COOH adsorbed on the Si-terminated HfSi(210) surface (b < c < a) was studied in rev-vdW-DF2, where its shortest bond from adsorbate O to surface Hf equals 2.12 Å, its shortest bond from adsorbate C to surface Si equals 1.89 Å, its shortest bond from adsorbate C to surface Hf equals 2.44 Å, its longest O-C bond length within the adsorbate equals 1.41 Å and its O-H bond length within the adsorbate equals 0.98 Å.
Within r2SCAN+rVV10, W(CO)<sub>6</sub> on aminated monoclinic-phase HfO<sub>2</sub>(001), 3.8 μ₂-NH<sub>2</sub> and 3.8 μ₂-OH per nm² (intact molecule, surface coverage 0.95 nm^-2) (remark: the surface is metastable, as it has a lower form; at best metastable, as a reacted form is lower in r2SCAN+rVV10) is found to have a shortest bond from adsorbate O to surface Hf of 3.04 Å.